First-principles data

HfZrS2Te2 [Cm] by r2SCAN+D3(BJ) (remark: without LO-TO splitting) -> highest zone-center phonon 308 cm-1
Ca3Sn [Pm-3m, #221] by PET-OMat-S (machine-learned potential) (remark: without LO-TO splitting) -> highest zone-center phonon 211 cm-1
BrHSeTl2 [P21/m, #11], +2.4% isotropic strain within the (001) plane by r2SCAN (remark: without LO-TO splitting) -> highest zone-center phonon 2346 cm-1
LuHBr [R-3m] by r2SCAN+D3(BJ) (remark: without LO-TO splitting) -> highest zone-center phonon 1187 cm-1